Calculated properties

According to PBEsol on HSE06 bands+SOC, α-molybdenum ditelluride has a hole mobility at 300 K (mean over directions) of 93.20 cm²/(V s), a hole mobility at 300 K (in the basal plane) of 114.5 cm²/(V s), a hole mobility at 300 K (along c) of 50.67 cm²/(V s), a hole mobility at 300 K (in the strained plane, on average) of 114.5 cm²/(V s) and a hole mobility at 300 K (normal to the strained plane) of 50.67 cm²/(V s).